Relaxed structures from a DFT study of Si on C's site near the interface of SiO2 on the polar faces of 4H-SiC (model 3)

They can include metastable forms and reference structures, such as a clean host or a free molecule. Learned potentials proposed many of the starting structures, and made any amorphous part.

A periodic cell (C181H16O124Si239), relaxed in HSE06:
560
Lattice="10.6704 11.089 0 -11.524 11.089 0 -0.2774 0.1456 26.3739" pbc="T T T"
C 4.124 4.5 0.616
C 3.275 7.491 0.604
C 3.686 15.581 0.616
C 2.847 18.568 0.59
C -0.968 3.017 0.737
C -5.591 9.643 0.687
C 5.508 9.652 0.688
C -3.496 11.878 0.683
C 7.607 11.882 0.675
C -6.496 12.617 0.708
C 4.599 12.616 0.711
C -1.398 14.103 0.741
C -4.388 14.858 0.686
C 6.701 14.854 0.687
C 0.038 0.056 0.753
C 1.956 2.186 0.753
C 1.155 5.224 0.755
C -1.802 5.97 0.795
C -4.789 6.709 0.77
C 6.312 6.715 0.771
C 0.332 8.175 0.8
C -2.587 8.982 0.818
C 8.511 8.983 0.826
C -8.686 10.413 0.836
C 2.406 10.415 0.835
C -0.394 11.146 0.754
C 1.526 13.274 0.757
C 0.723 16.311 0.754
C -2.229 17.058 0.807
C -0.095 19.263 0.798
Si -7.811 13.844 1.244
Si 3.282 13.839 1.249
Si -1.325 1.268 1.282
Si 0.726 3.501 1.346
Si -2.252 4.245 1.326
Si 2.866 5.744 1.276
Si -6.089 7.939 1.308
Si 5.012 7.947 1.312
Si -6.912 10.886 1.287
Si 4.182 10.888 1.289
Si -1.756 12.355 1.284
Si -4.789 13.12 1.317
Si 6.307 13.117 1.317
Si 0.296 14.588 1.347
Si -2.677 15.334 1.333
Si -5.675 16.075 1.313
Si 5.414 16.071 1.311
Si 2.434 16.828 1.273
Si -0.106 6.458 1.375
Si -3.071 7.206 1.351
Si 2.026 8.663 1.383
Si -0.871 9.448 1.413
Si -3.924 10.183 1.374
Si 7.175 10.188 1.374
Si -0.534 17.547 1.377
Si -3.495 18.297 1.358
Si 1.602 19.748 1.374
Si -1.295 20.538 1.414
Si -9.899 11.636 1.626
Si 1.194 11.635 1.627
C 0.747 3.501 3.236
C -2.244 4.239 3.218
C 2.884 5.733 3.184
C -3.083 7.218 3.234
C -6.091 7.942 3.202
C 5.008 7.944 3.205
C -3.933 10.163 3.244
C 7.165 10.166 3.244
C -6.93 10.889 3.2
C 4.165 10.889 3.201
C -1.797 12.366 3.205
C 9.302 12.367 3.203
C -4.799 13.113 3.204
C 6.299 13.111 3.203
C -7.803 13.853 3.17
C 3.292 13.85 3.171
C 0.317 14.589 3.236
C -2.672 15.327 3.224
C -5.666 16.072 3.2
C 5.428 16.07 3.198
C 2.455 16.821 3.182
C -3.509 18.308 3.239
C -0.099 6.461 3.257
C 2.038 8.669 3.267
C -0.922 9.428 3.287
C -0.526 17.55 3.258
C 1.612 19.756 3.261
C -1.347 20.517 3.289
C -9.91 11.634 3.415
C 1.184 11.633 3.416
Si 2.458 4.004 3.833
Si -3.524 5.477 3.837
Si 4.582 6.218 3.836
Si -4.377 8.433 3.849
Si -5.225 11.388 3.848
Si 5.871 11.388 3.848
Si -3.087 13.599 3.841
Si 8.011 13.6 3.837
Si -6.089 14.347 3.823
Si 5.007 14.345 3.82
Si 2.029 15.092 3.83
Si -3.949 16.566 3.842
Si 4.153 17.305 3.833
Si 0.31 1.795 3.908
Si -0.534 4.738 3.863
Si 1.609 6.946 3.875
Si -1.373 7.698 3.881
Si 6.722 8.435 3.851
Si -7.357 9.171 3.861
Si 3.741 9.171 3.865
Si 0.765 9.888 3.948
Si -2.22 10.653 3.875
Si 8.879 10.655 3.874
Si -8.18 12.139 3.887
Si 2.914 12.138 3.888
Si -0.119 12.883 3.909
Si -0.961 15.827 3.864
Si 1.182 18.035 3.872
Si -1.799 18.788 3.882
Si 0.341 20.977 3.946
C 2.462 4.003 5.736
C -3.521 5.477 5.731
C 4.585 6.218 5.731
C -4.378 8.429 5.74
C 6.721 8.43 5.741
C -5.225 11.384 5.74
C 5.872 11.385 5.739
C -3.089 13.602 5.737
C 8.01 13.603 5.733
C -6.083 14.346 5.721
C 5.014 14.346 5.715
C 2.034 15.091 5.73
C -3.947 16.566 5.734
C 4.158 17.307 5.726
C 0.321 1.79 5.785
C -0.525 4.741 5.755
C 1.611 6.953 5.766
C -1.379 7.697 5.769
C -7.36 9.175 5.754
C 3.738 9.175 5.757
C 0.759 9.903 5.819
C -2.23 10.648 5.765
C 8.868 10.65 5.763
C -8.195 12.135 5.771
C 2.901 12.135 5.771
C -0.108 12.878 5.786
C -0.953 15.83 5.754
C 1.183 18.042 5.762
C -1.805 18.787 5.77
C 0.334 20.992 5.818
Si -4.803 13.111 6.349
Si 6.295 13.114 6.344
Si -5.658 16.074 6.348
Si 5.438 16.073 6.343
Si 0.758 3.515 6.385
Si -2.233 4.245 6.354
Si 2.887 5.723 6.382
Si -0.096 6.467 6.388
Si -3.091 7.202 6.364
Si -6.085 7.937 6.366
Si 5.015 7.938 6.37
Si 2.039 8.672 6.41
Si -0.955 9.416 6.412
Si -3.943 10.149 6.368
Si 7.156 10.15 6.366
Si -6.927 10.895 6.382
Si 4.17 10.895 6.382
Si -9.913 11.644 6.404
Si 1.183 11.643 6.404
Si -1.812 12.374 6.382
Si 9.287 12.377 6.381
Si -7.784 13.862 6.369
Si 3.314 13.864 6.364
Si 0.33 14.605 6.382
Si -2.661 15.333 6.355
Si 2.459 16.811 6.37
Si -0.523 17.556 6.386
Si -3.517 18.291 6.366
Si 1.613 19.76 6.407
Si -1.381 20.506 6.41
C -2.223 4.25 8.232
C -3.085 7.204 8.245
C 7.158 10.142 8.25
C -4.805 13.106 8.23
C 6.293 13.111 8.223
C -7.792 13.857 8.248
C 3.307 13.863 8.242
C -2.651 15.337 8.234
C -5.658 16.074 8.231
C 5.436 16.074 8.226
C -3.511 18.292 8.247
C 0.763 3.512 8.271
C 2.883 5.726 8.276
C -0.092 6.479 8.276
C -6.09 7.934 8.251
C 5.013 7.936 8.255
C 2.034 8.679 8.296
C -0.952 9.42 8.301
C -3.942 10.14 8.253
C -6.936 10.891 8.262
C 4.161 10.893 8.261
C -9.918 11.645 8.297
C 1.179 11.645 8.296
C -1.808 12.369 8.255
C 9.292 12.373 8.253
C 0.335 14.604 8.267
C 2.455 16.813 8.257
C -0.518 17.565 8.274
C 1.607 19.765 8.294
C -1.38 20.51 8.298
Si -3.938 3.756 8.825
Si 7.581 11.874 8.846
Si -4.365 14.839 8.829
Si 2.041 2.283 8.924
Si -0.948 3.007 8.873
Si 4.16 4.481 8.882
Si 1.17 5.236 8.911
Si -1.799 5.981 8.876
Si -4.792 6.713 8.854
Si 6.309 6.713 8.865
Si 3.311 7.452 8.918
Si 0.331 8.198 8.947
Si -2.655 8.916 8.915
Si -5.654 9.656 8.878
Si 5.446 9.661 8.878
Si -8.641 10.402 8.914
Si 2.457 10.404 8.918
Si -0.535 11.148 8.927
Si 10.563 11.147 8.925
Si -3.516 11.87 8.857
Si -6.522 12.623 8.873
Si 4.576 12.627 8.862
Si 1.615 13.375 8.911
Si -1.375 14.092 8.867
Si 3.726 15.578 8.877
Si 0.754 16.33 8.904
Si -2.225 17.069 8.877
Si 2.879 18.527 8.912
Si -0.099 19.286 8.939
Si -3.081 20.004 8.914
C -3.931 3.761 10.686
C -4.788 6.716 10.726
C -3.52 11.857 10.726
C 7.574 11.866 10.708
C 4.565 12.627 10.743
C -1.371 14.08 10.742
C -4.356 14.838 10.688
C -5.204 17.804 10.742
C -0.118 0.066 10.832
C -0.944 2.997 10.752
C 1.156 5.238 10.807
C -1.785 5.989 10.757
C 3.307 7.461 10.823
C -2.645 8.907 10.825
C -5.657 9.647 10.761
C 5.446 9.658 10.759
C -8.646 10.403 10.808
C 2.453 10.412 10.814
C -0.541 11.157 10.835
C -6.533 12.618 10.757
C -9.479 13.373 10.838
C 1.62 13.385 10.815
C -7.365 15.56 10.77
C 3.717 15.579 10.767
C 0.749 16.335 10.8
C -2.207 17.074 10.761
C 2.868 18.52 10.816
C -3.071 19.994 10.824
C 0.336 8.216 10.869
C -0.094 19.3 10.855
Si -2.211 4.254 11.306
Si -5.225 4.987 11.286
Si -4.802 13.107 11.273
Si 6.295 13.117 11.257
Si -2.638 15.334 11.297
Si -5.639 16.07 11.296
Si 0.742 3.507 11.436
Si 2.878 5.711 11.39
Si -3.088 7.161 11.416
Si -6.08 7.915 11.374
Si 5.038 7.929 11.391
Si -3.947 10.139 11.376
Si 7.159 10.152 11.363
Si -6.929 10.884 11.388
Si 4.173 10.896 11.384
Si -9.923 11.642 11.441
Si 1.178 11.662 11.428
Si -1.856 12.383 11.417
Si 9.232 12.386 11.403
Si 0.314 14.611 11.398
Si -3.501 18.249 11.437
Si -0.1 6.49 11.467
Si -9.05 8.691 11.478
Si 2.042 8.708 11.51
Si -0.954 9.444 11.511
Si -7.767 13.855 11.489
Si 3.335 13.871 11.456
Si 2.445 16.792 11.46
Si -0.514 17.57 11.453
Si -1.38 20.527 11.503
C -2.181 4.27 13.133
C -5.244 4.99 13.098
C -4.801 13.079 13.081
C 6.287 13.104 13.061
C -2.582 15.333 13.115
C -5.588 16.052 13.103
C -6.084 7.873 13.246
C -3.965 10.113 13.25
C 7.162 10.153 13.229
C 0.676 3.461 13.329
C -3.12 7.115 13.328
C 5.101 7.949 13.263
C -6.905 10.85 13.273
C 4.196 10.896 13.268
C -9.932 11.656 13.329
C 1.173 11.729 13.306
C -1.909 12.397 13.342
C 9.154 12.39 13.309
C 0.292 14.627 13.276
C -0.154 6.529 13.379
C -9.018 8.71 13.405
C 3.373 13.881 13.436
C 2.44 16.767 13.415
C -0.484 17.584 13.371
C -3.491 18.204 13.372
C 2.05 8.816 13.463
C -0.96 9.48 13.472
C -7.713 13.786 13.481
C -1.379 20.552 13.46
Si 2.861 5.693 13.717
Si 5.906 11.447 13.746
Si 0.184 1.747 13.84
Si -2.821 2.666 13.831
Si -4.384 8.358 13.82
Si 6.793 8.43 13.834
Si -5.205 11.419 13.764
Si -0.19 12.917 13.829
Si -3.227 13.736 13.837
Si 4.204 17.223 13.845
Si -0.573 4.769 13.908
Si -3.571 5.272 13.856
Si -7.249 9.139 13.948
Si -8.164 12.043 13.935
Si 2.937 12.128 13.908
Si -5.855 14.379 13.892
Si 5.22 14.398 13.863
Si -0.995 15.859 13.874
Si -3.931 16.329 13.877
Si 4.957 6.229 13.976
Si -1.471 7.707 13.995
Si 3.866 9.181 13.976
Si -10.3 9.959 14.046
Si -2.333 10.675 13.987
Si 8.779 10.685 13.976
Si 1.968 15.013 14.021
Si 1.227 18.081 14.02
Si -1.802 18.778 14.005
Si 0.777 10.078 14.064
Si 2.326 3.624 14.224
Si 1.388 7.239 14.212
C -3.942 3.737 15.078
C -4.317 14.798 15.092
O -0.051 1.724 15.448
O -4.402 8.252 15.444
O -5.092 11.645 15.38
O 6.035 11.689 15.357
O -0.334 12.994 15.441
O -0.784 4.831 15.547
O 5.458 6.055 15.536
H -1.523 7.671 15.473
O 6.767 8.437 15.46
O 2.999 11.939 15.531
O -1.318 15.939 15.504
O 4.421 17.01 15.457
H -1.805 18.755 15.488
O -6.881 9.116 15.58
O 4.242 9.146 15.608
O -2.657 10.693 15.62
O 8.468 10.736 15.611
O -8.166 11.856 15.564
O -10.093 10.12 15.696
O 0.958 10.344 15.705
O 1.627 14.754 15.653
O 1.359 18.276 15.656
O 1.986 3.286 15.814
O 1.22 7.5 15.841
H -3.937 3.727 16.162
H -4.295 14.791 16.176
Si -4.005 11.098 16.444
Si 7.131 11.179 16.428
Si -5.555 8.729 16.473
Si 5.599 8.847 16.5
Si 0.591 13.775 16.503
Si 0.843 2.404 16.595
Si -9.167 11.126 16.603
Si 1.956 11.299 16.587
O 3.25 6.202 16.887
Si 4.839 6.2 17.016
Si -0.471 4.809 17.132
Si -1.018 15.994 17.089
Si 4.279 17.118 17.053
Si 1.803 6.81 17.188
Si 1.439 17.849 17.214
O -4.812 9.937 17.258
O 6.308 10.066 17.291
O 1.297 12.592 17.329
O -10.023 12.27 17.391
O 7.497 12.373 17.435
O -0.138 3.274 17.538
O 0.871 5.571 17.543
O -5.88 7.511 17.482
O -3.632 12.266 17.475
O -0.421 14.547 17.498
O 0.149 16.988 17.484
O 2.746 16.958 17.477
O 5.319 7.652 17.555
O -8.348 10.472 17.819
O 2.68 10.532 17.799
O 5.072 15.93 17.785
O -6.221 16.055 17.915
O -1.621 5.541 18.006
O -2.202 16.59 18.025
O 1.404 18.933 18.414
O 1.869 7.71 18.526
Si -3.973 12.783 18.944
Si 7.193 12.78 18.948
O -4.583 14.277 18.894
O 6.628 14.29 19.034
Si -5.862 15.207 19.232
Si 5.297 15.192 19.203
Si -8.517 10.518 19.43
Si 2.591 10.517 19.414
Si -1.9 17.357 19.45
O -1.004 18.724 19.443
Si -1.445 6.267 19.458
O -0.565 7.64 19.452
O 4.05 14.254 19.63
O -5.027 11.801 19.698
O 6.118 11.788 19.66
O -7.096 14.268 19.68
Si 0.497 19.293 19.72
Si 0.934 8.183 19.773
O -9.938 9.814 19.839
O 1.186 9.791 19.838
O 8.586 12.676 19.767
O -2.591 12.78 19.79
O -2.923 6.661 19.947
O -7.266 9.622 19.949
O 3.85 9.602 19.89
O -3.35 17.771 20.009
O -8.477 12.022 20.052
O 2.65 12.01 20.055
O -5.129 5.237 20.324
O -0.699 5.177 20.405
O -5.498 16.259 20.398
O -1.124 16.254 20.364
O 5.864 7.826 20.533
O -5.195 7.888 20.485
Si -4.315 6.563 20.753
Si -7.711 13.251 20.787
Si 3.428 13.254 20.756
Si -4.737 17.621 20.811
Si -6.302 8.931 21.042
Si 4.78 8.922 21.027
O 1.337 7.617 21.24
O 0.967 18.701 21.164
Si -5.265 11.695 21.308
Si 5.868 11.683 21.268
Si 8.648 12.733 21.373
Si -2.51 12.815 21.397
O 5.602 10.15 21.709
O -5.496 10.157 21.75
O -6.539 12.6 21.695
O 4.612 12.614 21.656
O -1.621 3.124 21.824
O -8.63 14.121 21.784
O 2.507 14.119 21.756
Si -1.164 15.588 21.832
Si -0.741 4.464 21.852
O -2.127 14.298 21.863
O -7.246 8.098 22.044
O 3.8 8.152 22.046
O 9.695 11.68 21.991
O -1.439 11.772 22
O 7.189 12.309 21.959
O -3.955 12.356 21.989
O 2.812 5.701 22.119
O 2.379 16.767 22.091
O -3.961 6.406 22.326
Si 2.478 7.276 22.335
Si 2.071 18.346 22.294
O 0.277 15.212 22.422
O -4.38 17.467 22.384
O 0.704 4.167 22.477
Si 2.304 4.257 22.649
Si 1.876 15.325 22.62
O -1.492 5.469 22.841
O -1.841 16.671 22.802
O 8.792 9.583 23.282
O -2.347 9.662 23.276
Si -2.867 6.007 23.432
Si 9.512 11.025 23.449
Si -1.606 11.092 23.45
Si -3.244 17.067 23.449
O 2.031 7.6 23.891
O 1.621 18.667 23.854
O -11.216 11.044 24.122
O -0.134 11.074 24.115
O 2.725 4.194 24.226
O 2.267 15.267 24.206
O -2.4 7.295 24.267
Si -3.017 8.748 24.429
O -2.887 18.337 24.359
Si -3.454 19.816 24.448
O -3.446 4.999 24.522
O -4.62 8.61 24.547
O 6.462 8.662 24.53
O -2.509 11.942 24.475
O 8.588 11.872 24.454
O -3.713 15.945 24.483
O 4.814 15.131 24.64
O -6.227 15.261 24.619
O -7.112 9.081 24.695
O 3.969 9.12 24.706
O -5.131 11.083 24.682
O 5.934 11.143 24.691
O -4.437 13.499 24.688
O 6.797 13.554 24.67
O 4.085 6.418 24.781
O 3.663 17.46 24.771
Si 3.928 4.836 25.126
Si -7.909 7.705 25.054
Si 3.18 7.742 25.077
Si 3.476 15.88 25.12
Si -5.698 9.657 25.21
Si 5.387 9.699 25.208
Si -3.944 12.077 25.207
Si 7.171 12.092 25.195
Si -4.759 14.964 25.206
Si 6.312 14.967 25.212
Si -10.699 11.489 25.575
Si 0.39 11.495 25.574
O 1.365 1.97 25.728
O 0.937 13.061 25.732
O -2.538 9.42 25.81
O 8.555 9.414 25.817
O -9.351 10.559 25.803
O 1.734 10.557 25.802
H -1.209 3.185 26.014
H 0.825 5.363 26.031
H -5.047 6.853 26.05
H -6.766 12.747 25.984
H 4.326 12.746 25.987
H -1.642 14.274 26.017
H 0.391 16.449 26.031
H -2.047 6.136 26.08
H 6.053 6.864 26.05
H 0.056 8.332 26.077
H -2.476 17.221 26.093
H -0.376 19.418 26.076
